Within r2SCAN meta-GGA, RaAgPoF (100) (P4/nmm) (4.7 Å thick layer) is found to have an electron affinity of 2.8 eV.